Calculated properties

compound	space group	method	closest interatomic contact involving tin [angstrom]
monoclinic K₂SnCl₆	-	r2SCAN	2.445
ordered Si₀.₅Sn₀.₅	Pm	PBE	2.578
AlSn	C2/m	PBE	2.880
CdSnO₃	Cm	PBE	2.003